1. LiAsCO (Cmcm): LDA hole effective mass (harmonic mean over directions) 0.645 m0
2. MgBa2S3 (Immm): r²SCAN (remark: doubtful) hole effective mass (harmonic mean over directions) 0.713 m0
3. Ga2SeSTe (Cc): PBEsol hole effective mass (harmonic mean over directions) 0.431 m0, ω_max(Γ) of the simulation cell 351.5 cm⁻¹, mixing energy relative to Ga2Se2Te and Ga2S2Te in the I41md structure -0.272 meV per atom
4. Ca3SiO5 (P-43m): r²SCAN (remark: doubtful) hole effective mass (harmonic mean over directions) 2.371 m0
5. PbSn3S3Se (Cm): r²SCAN (remark: doubtful: the gap is so narrow that the bands may be inverted) hole effective mass (harmonic mean over directions) 0.154 m0
6. Ga4PAs2Sb (I-4): LDA hole effective mass (harmonic mean over directions) 0.086 m0
7. BaNaTeF (P4/nmm): optB88-vdW (remark: doubtful) hole effective mass (harmonic mean over directions) 0.756 m0
8. Tl2MgGeS4 (I-42m): LDA hole effective mass (harmonic mean over directions) 0.528 m0
9. InAgCa2Se4 (I-42m): r²SCAN hole effective mass (harmonic mean over directions) 3.658 m0
10. ordered In0.4Ga0.6N (I-4m2): PBEsol hole effective mass (harmonic mean over directions) 0.171 m0, Voigt–Reuss–Hill shear modulus 78.31 GPa, Hill-averaged Young's modulus 202.7 GPa, C11 294.6 GPa, C12 60.91 GPa
11. Lu2La4O9 (P-3m1): PBEsol hole effective mass (harmonic mean over directions) 1.935 m0, Voigt–Reuss–Hill shear modulus 33.10 GPa, Hill-averaged Young's modulus 91.71 GPa, C11 213.7 GPa, C12 150.3 GPa
12. GaAl4N5 (I4/m): r²SCAN+D4 hole effective mass (harmonic mean over directions) 0.591 m0